With r2SCAN, we obtain for the H–Cl complex (H$_{i}$–Cl$_{Te}$) in cubic ZnTe (charge 0, C2v symmetry, atom: the defect's H, with 2 Zn as neighbours) an angle between two H–Zn bonds at the central hydrogen atom of 180 degrees.